First-principles data

1. In-Ga-Zn oxide (amorphous, 4:2:3 metal atomic ratio), O atom (bonded to 1 In, 1 Ga and 1 Zn at 1.95 to 2.11 Å), pristine, quenched model 1: HSE06 on r²SCAN geometries (remark: such values missed their lab check; a learned potential made the glass) C_Q(¹⁷O) 4.48 MHz
2. Ga2O3 (amorphous), O atom (bonded to 3 Ga; 3.59 Å from the defect) at an O vacancy holding two H (charge +2; as one H on metal and a hydroxyl; the missing O was bonded to 3 Ga; nearest metals Ga at 1.8 Å, Ga at 1.9 Å, Ga at 2.2 Å, Ga at 2.8 Å and Ga at 2.9 Å): HSE06 on r²SCAN geometries (remark: such values missed their lab check; a learned potential made the glass) C_Q(¹⁷O) -3.39 MHz
3. amorphous In-Ga-Zn oxide (In:Ga:Zn = 1:1:4), O atom (bonded to 2 In and 2 Zn; 2.88 Å from the defect) at interstitial H (charge +1; as a hydroxyl; nearest metals Zn at 2.3 Å, Zn at 2.4 Å, Zn at 2.4 Å, In at 2.5 Å and Zn at 2.6 Å): HSE06 on r²SCAN geometries (remark: such values missed their lab check; a learned potential made the glass; includes a lasting rearrangement of the glass) C_Q(¹⁷O) 3.07 MHz
4. amorphous indium zinc oxide with an atomic In:Zn ratio of 1:1, O atom (neighbours Zn at 2.01 Å (which has 4 O), In at 2.07 Å (4 O), In at 2.20 Å (6 O); 2.69 Å from the defect) at an O vacancy (charge +2; the missing O was bonded to 2 In and 2 Zn; nearest metals Zn at 2.1 Å, In at 2.3 Å, In at 2.5 Å, Zn at 3.0 Å and Zn at 3.1 Å): HSE06 on r²SCAN geometries (remark: such values missed their lab check; a learned potential made the glass) C_Q(¹⁷O) -2.82 MHz, quadrupolar asymmetry 0.04
5. amorphous InGaZnO4 (cooled at 270 K/ps), O atom (bonded to 2 In, 1 Ga and 1 Zn; to 2 In and 1 Ga without the defect; 3.14 Å from the defect) at an O vacancy (charge +2; the missing O was bonded to 1 Ga and 2 Zn; nearest metals Ga at 2.0 Å, Ga at 3.0 Å, Zn at 3.0 Å, Zn at 3.0 Å and Ga at 3.1 Å): HSE06 on r²SCAN geometries (remark: such values missed their lab check; a learned potential made the glass; includes a lasting rearrangement of the glass) C_Q(¹⁷O) -3.13 MHz
6. amorphous gallium zinc oxide with an atomic Ga:Zn ratio of 5:1, O atom (bonded to 3 Ga at 1.84 to 1.89 Å), pristine, quenched model 2: r²SCAN with semicore states (remark: such values missed their lab check; a learned potential made the glass) C_Q(¹⁷O) 6.44 MHz
7. In-Ga-Zn oxide (amorphous, 3:1:2 metal atomic ratio), O atom (neighbours In at 2.09 Å (which has 5 O), In at 2.16 Å (6 O), In at 2.19 Å (6 O); 3.59 Å from the defect) at an O vacancy (charge +2; the missing O was bonded to 2 In and 1 Ga; nearest metals Ga at 2.4 Å, In at 2.6 Å, Ga at 3.2 Å, In at 3.3 Å and Zn at 3.4 Å): r2SCAN (remark: such values missed their lab check; a learned potential made the glass) C_Q(¹⁷O) 5.48 MHz, quadrupolar asymmetry 0.37
8. amorphous Ga-Zn oxide (Ga:Zn = 1:1), O atom (bonded to 1 Ga and 2 Zn at 1.81 to 1.92 Å), defect-free, quenched sample 2: r2SCAN (remark: such values missed their lab check; a learned potential made the glass; the sign means little, as η is near 1) C_Q(¹⁷O) 4.44 MHz, quadrupolar asymmetry 0.92
9. amorphous In-Ga-Zn oxide (In:Ga:Zn = 1:1:2), O atom (bonded to 2 In and 2 Zn; 3.66 Å from the defect) at interstitial H (charge +1; as a hydroxyl; nearest metals In at 2.5 Å, Zn at 2.5 Å, In at 2.7 Å, In at 2.7 Å and Zn at 2.7 Å): LAK on r²SCAN geometries (remark: such values missed their lab check; a learned potential made the glass) C_Q(¹⁷O) 2.21 MHz
10. amorphous In-Ga oxide (In:Ga = 1:1), O atom (bonded to 3 In and 1 Ga; 3.55 Å from the defect) at interstitial H (charge +1; as a hydroxyl; nearest metals Ga at 2.4 Å, In at 2.7 Å, In at 2.8 Å, Ga at 3.1 Å and Ga at 3.3 Å): HSE06 on r²SCAN geometries (remark: such values missed their lab check; a learned potential made the glass) C_Q(¹⁷O) -2.54 MHz
11. In-Ga-Zn oxide (amorphous, 2:1:1 metal atomic ratio), O atom (bonded to 2 In and 2 Zn; 3.78 Å from the defect) at an O vacancy holding two H (charge 0; as two H on metals; the missing O was bonded to 2 In and 2 Zn; nearest metals Zn at 2.0 Å, In at 2.1 Å, In at 2.2 Å, Zn at 2.5 Å and Zn at 3.4 Å): r2SCAN (remark: such values missed their lab check; a learned potential made the glass) C_Q(¹⁷O) -2.82 MHz, quadrupolar asymmetry 0.39
12. In-Ga-Zn oxide (amorphous, 4:1:1 metal atomic ratio), O atom (bonded to 1 In, 2 Ga and 1 Zn; 3.05 Å from the defect) at an O vacancy holding one H (charge -1; as H on metal; the missing O was bonded to 2 In and 1 Ga; nearest metals In at 1.7 Å, In at 1.8 Å, In at 2.1 Å, In at 3.0 Å and In at 3.6 Å): LAK on r²SCAN geometries (remark: such values missed their lab check; a learned potential made the glass; it may ionize in a larger cell; metals trap two of the electrons, and in HSE06 such forms are almost never as stable as charge +1) C_Q(¹⁷O) 4.14 MHz
13. In-Ga-Zn oxide (amorphous, 1:3:2 metal atomic ratio), O atom (bonded to 1 In and 3 Zn; 3.70 Å from the defect) at interstitial H (charge +1; as a hydroxyl; nearest metals Zn at 2.5 Å, In at 2.7 Å, Zn at 2.8 Å, Ga at 3.0 Å and Zn at 3.0 Å): HSE06 on r²SCAN geometries (remark: such values missed their lab check; a learned potential made the glass) C_Q(¹⁷O) 2.53 MHz
14. amorphous indium zinc oxide with an atomic In:Zn ratio of 5:1, O atom (bonded to 4 In; 3.72 Å from the defect) at interstitial H (charge +1; as a hydroxyl; nearest metals In at 2.6 Å, In at 2.7 Å, In at 2.7 Å, In at 2.8 Å and In at 3.0 Å): r2SCAN (remark: such values missed their lab check; a learned potential made the glass) C_Q(¹⁷O) -1.21 MHz, quadrupolar asymmetry 0.63
15. amorphous In-Ga-Zn oxide (In:Ga:Zn = 3:2:1), O atom (bonded to 3 In; 2.53 Å from the defect) at an O vacancy (charge +2; the missing O was bonded to 4 In; nearest metals In at 2.4 Å, In at 2.6 Å, In at 2.6 Å, In at 2.7 Å and Ga at 3.8 Å): HSE06 on r²SCAN geometries (remark: such values missed their lab check; a learned potential made the glass) C_Q(¹⁷O) 7.19 MHz
16. In-Ga-Zn oxide (amorphous, 3:1:1 metal atomic ratio), O atom (bonded to 2 In and 2 Zn; 3.57 Å from the defect) at an O vacancy (charge 0; the missing O was bonded to 2 In and 1 Zn; nearest metals In at 1.3 Å, In at 2.2 Å, Zn at 2.8 Å, Ga at 3.2 Å and In at 3.5 Å): r2SCAN (remark: such values missed their lab check; a learned potential made the glass; includes a lasting rearrangement of the glass) C_Q(¹⁷O) 2.32 MHz, quadrupolar asymmetry 0.76
17. amorphous In-Ga-Zn oxide (In:Ga:Zn = 1:2:1), O atom (bonded to 1 Ga and 2 Zn; 3.42 Å from the defect) at an O vacancy holding two H (charge +2; as one H on metal and a hydroxyl; the missing O was bonded to 1 Ga and 3 Zn; nearest metals Zn at 1.8 Å, Zn at 1.9 Å, Zn at 2.1 Å, Ga at 2.4 Å and In at 3.4 Å): HSE06 on r²SCAN geometries (remark: such values missed their lab check; a learned potential made the glass; the sign means little, as η is near 1) C_Q(¹⁷O) 3.12 MHz
18. amorphous gallium zinc oxide with an atomic Ga:Zn ratio of 1:5, O atom (bonded to 4 Zn; 3.09 Å from the defect) at interstitial H (charge -1; as H on metal; nearest metals Zn at 1.6 Å, Zn at 1.7 Å, Zn at 2.2 Å, Zn at 2.8 Å and Zn at 3.2 Å): r2SCAN (remark: such values missed their lab check; a learned potential made the glass; usually not the lowest form at this charge; includes a lasting rearrangement of the glass; the sign means little, as η is near 1) C_Q(¹⁷O) 2.60 MHz, quadrupolar asymmetry 0.91
19. amorphous indium zinc oxide with an atomic In:Zn ratio of 1:5, O atom (bonded to 4 Zn; 3.47 Å from the defect) at interstitial H (charge +1; as a hydroxyl; nearest metals Zn at 2.4 Å, Zn at 2.5 Å, Zn at 2.6 Å, Zn at 2.6 Å and Zn at 2.7 Å): LAK on r²SCAN geometries (remark: such values missed their lab check; a learned potential made the glass; includes a lasting rearrangement of the glass; the sign means little, as η is near 1) C_Q(¹⁷O) 0.94 MHz
20. amorphous indium gallium oxide with an atomic In:Ga ratio of 3:1, O atom (bonded to 3 Ga at 1.87 to 1.98 Å), pristine, quenched model 1: LAK on r²SCAN geometries (remark: such values missed their lab check; a learned potential made the glass) C_Q(¹⁷O) 3.46 MHz
21. In-Ga-Zn oxide (amorphous, 5:1:3 metal atomic ratio), O atom (bonded to 3 In; 2.97 Å from the defect) at an O vacancy holding one H (charge +1; as H on metal; the missing O was bonded to 3 In and 1 Zn; nearest metals Zn at 1.8 Å, In at 2.2 Å, In at 2.3 Å, In at 2.5 Å and In at 3.6 Å): r2SCAN (remark: such values missed their lab check; a learned potential made the glass) C_Q(¹⁷O) 4.18 MHz, quadrupolar asymmetry 0.73
22. In-Ga-Zn oxide (amorphous, 2:1:2 metal atomic ratio), O atom (neighbours Zn at 1.97 Å (which has 4 O), In at 2.13 Å (6 O), Zn at 2.13 Å (4 O), In at 2.15 Å (5 O); 2.89 Å from the defect) at an O vacancy (charge +2; the missing O was bonded to 2 Ga and 1 Zn; nearest metals Zn at 2.1 Å, Ga at 2.3 Å, Ga at 2.8 Å, Zn at 3.1 Å and In at 3.1 Å): LAK on r²SCAN geometries (remark: such values missed their lab check; a learned potential made the glass) C_Q(¹⁷O) 2.76 MHz, quadrupolar asymmetry 0.50
23. In-Ga-Zn oxide (amorphous, 1:3:6 metal atomic ratio), O atom (bonded to 1 In, 1 Ga and 1 Zn; to 1 In, 1 Ga and 2 Zn without the defect; 3.86 Å from the defect) at interstitial H (charge -1; as a hydroxyl; nearest metals Zn at 2.4 Å, Zn at 2.5 Å, Zn at 2.6 Å, Ga at 2.6 Å and Zn at 3.0 Å): HSE06 on r²SCAN geometries (remark: such values missed their lab check; a learned potential made the glass; metals trap two of the electrons, and in HSE06 such forms are almost never as stable as charge +1; includes a lasting rearrangement of the glass) C_Q(¹⁷O) -3.88 MHz
24. In2O3 (amorphous), O atom (bonded to 4 In; 3.30 Å from the defect) at interstitial H (charge +1; as a hydroxyl; nearest metals In at 2.6 Å, In at 2.7 Å, In at 2.8 Å, In at 2.9 Å and In at 3.1 Å): LAK on r²SCAN geometries (remark: such values missed their lab check; a learned potential made the glass) C_Q(¹⁷O) -1.95 MHz